Within rev-vdW-DF2, CpH adsorbed on Al-terminated γ-TiAl(110) is found to have a zero-point energy change on adsorption (ΔZPE) of 0.01 eV, an adsorbate net charge from Bader charge analysis of -0.73 e, a work function change upon adsorption at one adsorbate per 1.37 nm² of -0.25 eV and a highest harmonic wavenumber of the adsorbate of 3118 cm^-1.
the Ir(111) surface reaction Cp → cyclo[CCHCHCHCH] + H (all species adsorbed) was studied in harmonic transition-state theory on optB88-vdW//rev-vdW-DF2 (remark: the same calculation in rev-vdW-DF2 missed its lab check on barriers), where its log10(k_1/s⁻¹), forward step, T = 200 °C equals 2.1, its log10(k_1/s⁻¹), forward step, T = 300 °C equals 4.1, its log10(k_1/s⁻¹), forward step, T = 400 °C equals 5.6 and its log10(k_rev/s⁻¹) at 300 °C, per site at unit coverages equals 8.6.
An In atom (bonded to 6 O at 2.07 to 2.64 Å) in amorphous InGaZnO4 of low density (5.24 g/cm³) (defect-free, quenched sample 3) was studied in HSE06 on r²SCAN geometries (remark: such values missed their lab check, which had only other elements; a learned potential made the glass), where its QCC C_Q for In-115 equals 236 MHz.
bond scission in adsorbed AlH(N(CH3)2) giving the adsorbates Al(N(CH3)2) and H on CoAl(110) with mixed Al/Co termination was studied in r²SCAN+rVV10//rev-vdW-DF2 (remark: the same calculation in rev-vdW-DF2 missed its lab check; the slab's lower magnetic state isn't used), where its activation barrier relative to the adsorbed reactant equals 0.04 eV.
The recoil ejection of OH from the surface of hydroxylated monoclinic ZrO2(-111), with 4.5 bridging OH per nm² (surface-normal impulse toward the vacuum on all of OH, linked to the slab by 2 O–Zr bonds, its O located 0.39 Å below the uppermost atom, 1.33 nm² cell at 0 K) was studied in r²SCAN molecular dynamics (remark: not checked against measurements; the fragment may still share charge with the slab where its flight was stopped), where its estimated asymptotic outward kinetic energy of OH for an initial recoil energy of 6.595 eV equals 0.17 eV.
Within transition-state theory on r²SCAN+rVV10, the etch step (*Ge)2(*SiH)GeF + HF(g) → (*Ge)2GeF2 + *SiH2 (HF breaking the Ge-Si dimer bond) on H-terminated Si0.5Ge0.5(100)-(2×1) surface with one H per dimer atom (surface unit cell of 1.22 nm²) (remark: this method missed its lab check on barriers; one random arrangement of the alloy) is found to have a log10 of the rate of passing over the activation barrier in s⁻¹ per available site, gas reactant at 1 Torr, 25 °C of -14.1, a log10 of the rate of passing over the activation barrier in s⁻¹ per available site, gas reactant at 1 Torr, 250 °C of -6.7, a log10 of the rate of passing over the activation barrier in s⁻¹ per available site, gas reactant at 1 Torr, 600 °C of -2.6, a common logarithm of the elementary-step rate constant in s⁻¹ at 25 °C, referenced to the adsorbed state of -11.8, a common logarithm of the elementary-step rate constant in s⁻¹ at 250 °C, referenced to the adsorbed state of -1.3 and a common logarithm of the elementary-step rate constant in s⁻¹ at 600 °C, referenced to the adsorbed state of 4.3.
Within HSE06+D3(BJ)//r²SCAN+rVV10, Ru_2 cluster supported on a WSe2 monolayer (before reaction with the surface) (remark: the same calculation in r2SCAN+rVV10 missed its lab check; rests on an intact structure that is metastable against reacting with the surface; the flat form isn't level) is found to have an energy of the heaped or upright form less the flat-lying form of 0.43 eV.
Within r²SCAN+rVV10, wurtzite Al0.83Sc0.17N with 12.5% La on the cation sublattice (zero stress, single Al34Sc8La6N48 SQS, monodomain state) (remark: this method missed its lab check) is found to have a piezoelectric tensor component d33 of 14.6 pm/V, a piezoelectric tensor component d31 of -6.0 pm/V, a piezoelectric tensor component d15 of -6.3 pm/V and a thin-film piezoelectric coefficient d33,f along c, substrate-clamped of 8.80 pm/V.
Within r²SCAN+rVV10//rev-vdW-DF2, bond scission in SiCl3N(CH3)2* yielding SiCl2N(CH3)2* + Cl* on hexagonal MoSi2(10-11) terminated by Si atoms (remark: the same calculation in rev-vdW-DF2 missed its lab check; the saddle is mainly another motion than the bond's breaking) is found to have an activation barrier relative to the adsorbed reactant of 0.77 eV and a saddle-point energy with respect to the gaseous reactant of 0.09 eV.
Within LDA, Y-doped rutile TiO2 with 2 Y replacing Ti and 1 O vacancy per 8 formula units (epitaxial (001) film at 0% biaxial strain, lowest in energy of the configurations tested, Imm2, referred to ideal rutile axes, a ≤ b, mechanically clamped monodomain at 0 K) (remark: the same calculation in r2SCAN+rVV10 missed its lab check; undoped rutile TiO2 comes out much too soft) is found to have a lowest principal value of the static dielectric constant κ of 13.9, an intermediate principal component of the diagonalized static dielectric tensor of 39.6 and a static dielectric constant ε_s (largest principal component) of 43.8.
Within r²SCAN, vacant O site near the boundary between non-crystalline HfO2 and non-crystalline InGa3Zn2O8 (4-coordinated site (all Hf) in amorphous HfO2, 5.5 Å away from interface 2) (remark: one site in one model; a nearby site is lower; a lower state of another sort isn't counted; a lower structure may be missing; the same calculation in HSE06 missed its lab check) is found to have a U_eff (q = +1) of 0.57 eV.
Within r²SCAN, an O atom (neighbours Zn at 1.88 Å (which has 3 O), In at 2.06 Å (4 O), In at 2.13 Å (6 O); 2.95 Å from the defect) at an O vacancy (charge +1; the missing O was bonded to 1 In, 1 Ga and 1 Zn; nearest metals Zn at 1.8 Å, In at 1.9 Å, Ga at 2.4 Å, Zn at 3.0 Å and In at 3.3 Å) in amorphous In-Ga-Zn oxide (In:Ga:Zn = 2:1:2) (remark: a learned potential made the glass; this form is never the stable one in HSE06) is found to have a l = 0 component of the spin population in the atom's PAW augmentation sphere of 0.007 electrons and a spin-up minus spin-down p occupancy of the atom's PAW sphere of 0.093 electrons.